| Compound | Symmetry | System | Functional | Remark | Surface energy [J/m²] |
|---|---|---|---|---|---|
| BaRhCu2(11-20) slab | R3m | slab thickness = 8.6 Å | HSE06 | doubtful: it includes the strain energy of another functional's geometry | 0.83 |